DFT results

Ir(111), with a quarter layer of O in fcc hollows (2×2), Cl atom (bonded to Si; one of 5 alike) of intact adsorbed Si2Cl6, coverage 0.98 per nm²
functional: r²SCAN ΔSCF on r²SCAN+rVV10 geometries
remark: not checked against measurements; at best metastable, as a reacted form is lower
ΔBE_initial(Cl 2p3/2) vs. Cl bonded to Si in Si₂Cl₆(g), with Φ of the adsorbate-free surface added: 0.48 eV

silyl-transfer reaction CrO₂Cl₂ + SiH₄ → CrO₂(SiH₃)Cl + HCl in the gas phase
functional: PW6B95-D3(BJ)//ωB97X-D3(BJ)
remark: not checked against measurements; a species has a lower, rearranged form
ΔH_rxn at 298 K: 37.2 kJ/mol

reduced-density amorphous InGaZnO₄ (ρ = 5.53 g cm⁻³), O atom (of those within 4 Å) whose 1s level changes most at an O vacancy (charge 0)
functional: r²SCAN with a full core hole
remark: such values missed their lab check; a learned potential made the glass; some sites may ionize in a larger cell; some sites include a lasting rearrangement of the glass
16-site average of the O K-edge NEXAFS centroid shift with respect to the same atom in the defect-free cell: 0.05 eV
ΔE_centroid (O K-edge XAS, same atom with defect minus without, min over 16 sites): -0.21 eV
shift in the center of gravity of the O K-edge absorption spectrum relative to the same atom in the defect-free structure, highest value among 16 sites: 0.31 eV
SD (1σ) of the shift in O K-edge XANES centroid energy over 16 sites: 0.16 eV
change in centroid energy of an atom's O K-edge absorption on introducing the defect, averaged over the 3 sites with a first coordination shell of 2 Ga and 1 Zn: 0.06 eV
shift of the centroid of the O K-edge absorption (relative to the same atom without the defect, mean over the 5 sites where it's bonded to 1 In, 1 Ga and 1 Zn): -0.02 eV

gas-phase reaction Ir(EtCp)(C2H4)2 → Ir(C2H4)2 + EtCp
functional: PBE0-D3(BJ)
remark: not checked against measurements
bond dissociation enthalpy at 298 K: 350.4 kJ/mol
ΔS of reaction at T = 298 K and p = 1 bar: 203 J/(mol K)

a-Ga-Zn-O (cation ratio Ga:Zn = 5:1), Ga atom (neighbours O at 1.80, 1.85 and 1.89 Å; nearest metal Ga at 2.59 Å; 1.95 Å from the defect) with the most spin in its sphere at an O vacancy holding one H (charge 0; as H on metal; the missing O was bonded to 3 Ga; nearest metals Ga at 1.9 Å, Ga at 1.9 Å, Ga at 2.0 Å, Ga at 3.6 Å and Zn at 3.7 Å)
functional: HSE06 on r²SCAN geometries
remark: a learned potential made the glass; this form is never the stable one in HSE06
integrated s spin density within the atom's PAW sphere: 0.067 electrons
p-projected spin density integrated over the atomic PAW sphere: 0.087 electrons
d component of the site-projected spin magnetisation (PAW sphere): 0.015 electrons

loss of Br⁻ from LaBr₂(NH₂) on gas-phase electron attachment to leave neutral LaBr(NH₂)
functional: PBE0-D3(BJ)//ωB97X-D3(BJ)
remark: not checked against measurements
thermodynamic threshold energy at 0 K: 1.46 eV

isolated neutral Be–Ta atom pair, tantalum projectile, beryllium target at rest, energies in the laboratory system, classical scattering by the repulsive branch of the lowest state identified
functional: scalar-relativistic r²SCAN
remark: not checked against measurements
nuclear stopping cross section at 2108 eV: 446 eV Å²
nuclear stopping cross section at 6323 eV: 753 eV Å²
nuclear stopping cross section at 21078 eV: 1170 eV Å²
nuclear stopping cross section at 63234 eV: 1550 eV Å²

silyl-transfer reaction WOCl₄ + SiHCl₃ → WO(SiCl₃)Cl₃ + HCl in the gas phase
functional: ωB97X-D3(BJ)
molar reaction entropy Δ_rS at T = 298 K and p = 1 bar: -14.6 J/(mol K)
ZPE correction to ΔH_rxn: -6.2 kJ/mol

AlMo₃ (Pm3̄n), freestanding 0.43-nm-thick (100)-oriented thin film, 3 atomic planes, top and bottom surfaces both Al/Mo-terminated, 300 K, in-plane transport along the more conductive <100> direction
functional: PBEsol on rescaled r²SCAN geometries
remark: not checked against measurements; functionals differ widely on its moments
ballistic conductance per unit width for a Fermi level shift of -0.2 eV: 5.97 G₀/nm
ballistic conductance per unit width for a Fermi level shift of -0.1 eV: 4.69 G₀/nm
ballistic conductance per unit width for a Fermi level shift of +0.1 eV: 5.00 G₀/nm
ballistic conductance per unit width for a Fermi level shift of +0.2 eV: 4.23 G₀/nm

non-crystalline In–Ga–Zn oxide with [In]:[Ga]:[Zn] = 2:1:3, O atom (bonded to 1 In and 2 Zn; 3.39 Å from the defect) at an O vacancy (charge 0; the missing O was bonded to 1 In, 2 Ga and 1 Zn; nearest metals Ga at 1.5 Å, In at 1.9 Å, Zn at 2.0 Å, Ga at 2.4 Å and In at 3.2 Å)
functional: LAK on r²SCAN geometries
remark: such values missed their lab check; a learned potential made the glass
¹⁷O quadrupole coupling constant (C_Q): 4.96 MHz

NiSi₂ (Fm3̄m), Ni randomly substituted for Si, 4% of Si sites, equivalent to 2.9 per 100 total lattice sites
functional: r²SCAN on PBEsol geometries
density of states at the Fermi level: 0.22 states/(eV atom)

the reaction NH* → H* + N* on Ni-terminated δ-Ni2Si(100) (axes b < a < c)
functional: harmonic transition-state theory on r²SCAN+rVV10//rev-vdW-DF2
remark: the same calculation in rev-vdW-DF2 missed its lab check on barriers
log10 of the rate constant of the forward reaction in s⁻¹ at 200 °C: -0.8
log10 of the rate constant of the forward reaction in s⁻¹ at 300 °C: 1.7
log10 of the rate constant of the forward reaction in s⁻¹ at 400 °C: 3.5
300 °C reverse rate constant per site at unit coverages, log10(k/s⁻¹): 4.8

H-covered Si(110), reaction BCl3(g) + H* → BCl2* + HCl(g) (exchange with a surface group; the two bonds swap partners) at a surface Si atom, 1.25 nm² cell
functional: ωB97M-V//r²SCAN+rVV10 with a CCSD(T) cluster correction
remark: not checked against measurements
E_ads of the unreacted molecule (negative = bound): -0.32 eV
E_rxn (separated products vs. separated reactants): 0.75 eV
E(adsorbed products) − E(separated reactants), before desorption: 0.59 eV
desorption energy of the gas-phase product: 0.16 eV

monoclinic O₂Zr, substitutional ruthenium impurity at the zirconium site
functional: DD-RSH-CAM
full width at half maximum of the emission band at room temperature for hole capture at charge -1: 0.65 eV

reaction MoO(acac)2(OH)* → MoO2(acac)2* + H* on Mo(321), acac: acetylacetonate
functional: harmonic transition-state theory on optB88-vdW//rev-vdW-DF2
remark: the same calculation in rev-vdW-DF2 missed its lab check on barriers
log10 of the rate constant of the forward reaction in s⁻¹ at 200 °C: 6.7
log10 of the rate constant of the forward reaction in s⁻¹ at 300 °C: 7.9
log10 of the rate constant of the forward reaction in s⁻¹ at 400 °C: 8.7

amorphous Si3N4 with 4.3 NH2 and 4.3 NH per nm², Al atom (bonded to 3 Cl, and to N of the surface) of intact adsorbed AlCl3, coverage 0.86 per nm²
functional: r²SCAN on r²SCAN+rVV10 geometries
remark: one small patch, and a learned potential made the glass; the surface is metastable, as it has a lower form
Q_Bader of Al (ground state): 2.40 e
Q_Bader of Al (final state, incl. core-hole charge): 2.60 e
core-hole-induced increase in the adsorbate's Bader electron count (overestimates CT): 0.22

clean InAs (110), reaction Si (adatom) + In (top layer) → Si (top layer) + In (adatom) (an adatom's exchange into the top layer), 1.57 nm² surface cell
functional: RPBE//r²SCAN+rVV10
remark: not checked against measurements
energy of reaction: -1.39 eV

α-Al₂O₃ (surface orientation (0001), no adsorbates), ordered monolayer of the carboxylic acid C12H22O2 (R-COOH → RCOO* + H*, R = undec-10-enyl, H* on a surface anion), areal density 2.56 nm⁻², 1-molecule supercell
functional: rev-vdW-DF2
remark: this kind of calculation missed its lab check; such tilts were far too large
angle between the chain axis and the surface normal: 62 degrees

wurtzite-type AlN with zinc substituted on 25% and molybdenum on 8.33% of the cation sites, fully relaxed Al₃₂Zn₁₂Mo₄N₄₈ supercell, one special quasi-random structure
functional: HSE06
remark: not checked against measurements
unit-cell edge length a: 3.178 Å
cell parameter c: 5.078 Å

non-crystalline In–Ga–Zn oxide with [In]:[Ga]:[Zn] = 3:1:1, O atom (neighbours In at 2.12 Å (which has 6 O), In at 2.14 Å (6 O), In at 2.18 Å (5 O), In at 2.28 Å (4 O); 3.66 Å from the defect) at an O vacancy (charge 0; the missing O was bonded to 3 In; nearest metals In at 1.7 Å, In at 2.0 Å, In at 2.6 Å, Zn at 3.3 Å and In at 3.6 Å), spectrum broadened by 1 eV, photon energies calibrated using the experimental ZnO peak
functional: r²SCAN with a full core hole
remark: not checked against measurements; a learned potential made the glass
O K-edge XAS peak cross-section (1st of 3 peaks): 0.97 Mb
maximum cross-section σ_max of O K-edge absorption peak 2 of 3: 0.71 Mb
O K-edge NEXAFS cross section at the 3rd of 3 maxima: 0.37 Mb

1T-HfS2 (P-3m1), H on S's site, in the growth that favours it most, with chemical potentials relative to the elements of -0.71 eV for H and -1.85 eV for S
functional: r²SCAN+rVV10 with HSE06 band edges
remark: not checked against measurements
E_form at the VBM (q = +1): 0.16 eV
defect formation energy at mid-gap: 1.08 eV

carbon atom adsorbed on the Si termination of Mo₃Si(110), C at its most stable site, 1.5 atoms/nm²
functional: BEEF-vdW on rescaled rev-vdW-DF2 geometries
remark: the same calculation in rev-vdW-DF2 missed its lab check on pure metals
C adsorption energy relative to gas-phase CH₄ − 2 H₂ (negative = exothermic): 2.48 eV

wurtzite-type CoO(0001) surface with a bridging OH coverage of 5.7 nm⁻² (model of the native oxide of Co), bis(ethylcyclopentadienyl)ruthenium adsorbed, 1.40 nm² supercell
functional: rev-vdW-DF2//r²SCAN+rVV10
remark: not checked against measurements; this method nearly closes the oxide's gap
energy change on adsorption of the intact molecule (negative if bound): -0.79 eV

trivalent silicon center bonded to two Si and one Ge near the boundary between nitrided SiO₂ and Si₀.₇₅Ge₀.₂₅(110) biaxially strained to match silicon, 0.6 Å into the Si0.75Ge0.25 from interface 1, total charge 0, reaction: Si• + H2 → Si-H + H
functional: HISS + transition-state theory with a kT/h prefactor
remark: one path at one site in one model; the released atom ends up bonded, not free; an end point may not be fully relaxed; more than one step, with one saddle converged; the same calculation in HSE06 missed its lab check
log10(k_forward [s⁻¹]), ZPE included, at 125 °C: 1.8
log10(k_forward [s⁻¹]), ZPE included, at 400 °C: 6.6

non-crystalline HfO₂ with 6.7 surface OH groups per square nanometer, reaction O-H* + HfCl4 → O-HfCl3* + HCl at a full inhibitor layer of HCOOH (bound by HCOOH + OH* → CHO2* + H2O; 6.7 per nm²), less one molecule per cell,, 1.19 nm² supercell
functional: HSE06-D3(BJ)//r²SCAN+rVV10
remark: not checked against measurements; from a constrained structure, not a true saddle; one patch of a glass that a learned potential made
transition-state energy relative to the separated reactants: 1.06 eV
surface reaction barrier starting from the adsorbed state: 2.44 eV
increase in TS energy caused by the inhibitor, relative to the uninhibited surface, each at its best site: 2.82 eV

hydrogen interstitial defect in a-In-Ga-O, In/Ga = 1/5, N = 180 atoms, sample 3, E_F − E_CBM = 0, with respect to ½H₂
functional: DD-PBE0
remark: a learned potential made the glass; not checked against measurements; includes a lasting rearrangement of the glass
most-stable-site formation energy (charge -1, OH plus two adjacent trapped electrons): -0.10 eV

amorphous SiO2 with 4.1 OH per nm², NH3 adsorbed on a full inhibitor layer of (dimethylamino)trimethylsilane (bound by SiMe3(NMe2) + H* → SiC3H9* + C2H7N; 2.8 per nm²), 1.45 nm² cell
functional: transition-state theory on optB88-vdW//r²SCAN+rVV10
remark: r2SCAN+rVV10 missed its lab check on layers' densities and losses; one patch of a glass that a learned potential made; the slab has a lower form
Arrhenius E_des for intact molecular desorption at 250 °C: 0.27 eV
log10 of the rate constant for non-dissociative desorption in s⁻¹ at 150 °C: 11.7
log10 of the rate constant for non-dissociative desorption in s⁻¹ at 250 °C: 12.3
log10 of the rate constant for non-dissociative desorption in s⁻¹ at 350 °C: 12.7
log10 of the rate constant for non-dissociative desorption in s⁻¹ at 450 °C: 13.0

gas-phase EI fragmentation ZrOBr₂ + e⁻ → [ZrOBr]⁺ + Br + 2e⁻
functional: r²SCAN-D4//ωB97X-D3(BJ)
remark: not checked against measurements
thermodynamic threshold energy at 0 K: 11.56 eV

gas-phase dissociative ionization e⁻ + LaCl2(SMe) → LaCl2 + SMe⁺ + 2 e⁻
functional: B2GP-PLYP-D3(BJ)//ωB97X-D3(BJ)
remark: not checked against measurements
thermodynamic threshold energy at 0 K: 12.85 eV

dissociative (e,2e) reaction of gas-phase CH₂I₂ leading to neutral CHI₂ and the H⁺ ion
functional: PBE0-D3(BJ)//ωB97X-D3(BJ)
thermodynamic threshold energy at 0 K: 17.56 eV

gas-phase reaction GaMe2Et → GaHMe2 + C2H4
functional: PBE0-D3(BJ)
remark: the same calculation in ωB97M-V missed its lab check
ΔH‡ (298 K), one step: 144.2 kJ/mol
entropy of activation at 298 K and 1 bar (one step): -27 J/(mol K)

otherwise H-covered In0.25Ga0.75N(0001), reaction NH2* + H* → NH3(g) (recombinative desorption) at two neighbouring top atoms (Ga-NH2 and Ga-H), H on three top atoms in four, 1.11 nm² cell
functional: r²SCAN+rVV10
remark: this method missed its lab check on barriers; one random arrangement of the alloy
activation energy barrier (E_a): 1.37 eV
E_a,rev (from adsorbed products): 0.49 eV
effective energy barrier including the desorption step (largest climb from any state to any later state): 2.63 eV